With r2SCAN-D4//ωB97X-D3(BJ), we obtain for dissociative electron capture by gaseous HfF₄ to give HfF₃⁻ and atomic fluorine (remark: not checked against measurements) a thermochemical threshold energy at 0 K of 5.88 eV.
With B2GP-PLYP-D3(BJ)//ωB97X-D3(BJ), we obtain for the gas-phase dissociative electron attachment e⁻ + SiH3(NHMe) → SiH2(NHMe) + H⁻ (remark: not checked against measurements) a thermochemical threshold energy at 0 K of 3.22 eV.
Calculations on the gas-phase dissociative electron attachment e⁻ + IrCl(NH2) → IrCl⁻ + NH2 with PBE0-D3(BJ)//ωB97X-D3(BJ) (remark: not checked against measurements; a ground state's spin is unsure) yield a thermochemical threshold energy at 0 K of 1.62 eV.
With CCSD(T)//ωB97X-D3(BJ), we obtain for dissociative electron ionisation of an isolated WO₂F molecule into WO₂⁺, atomic fluorine and 2 outgoing electrons (remark: not checked against measurements; some of this molecule's thresholds have a large triples correction) a thermochemical threshold energy at 0 K of 14.83 eV.
Calculations on the gas-phase ion-pair formation e⁻ + RuF2Cl → RuFCl⁺ + F⁻ + e⁻ with PBE0-D3(BJ)//ωB97X-D3(BJ) (remark: not checked against measurements) yield a thermochemical threshold energy at 0 K of 10.16 eV.
With r2SCAN-D4//ωB97X-D3(BJ), we obtain for the gas-phase dissociative electron attachment e⁻ + Htriaz → (CH3)2CHNHNNC(CH3)2⁻ + H (parent molecule: 1,3-diisopropyltriazene) (remark: not checked against measurements) a thermochemical threshold energy at 0 K of 2.56 eV.
With PBE0-D3(BJ)//ωB97X-D3(BJ), we obtain for the SiFBrI + I⁻ channel of DEA to gaseous SiFBrI₂ (remark: not checked against measurements) a thermochemical threshold energy at 0 K of 0.04 eV.
With PBE0-D3(BJ)//ωB97X-D3(BJ), we obtain for the gas-phase electron-impact dissociative ionization InBrI + e⁻ → I⁺ + InBr + 2e⁻ (remark: not checked against measurements) a thermochemical threshold energy at 0 K of 11.38 eV.